When tetragonal RaGaAlSe4 (P4/nbm) is calculated with r²SCAN+rVV10, the bulk modulus is 31 GPa.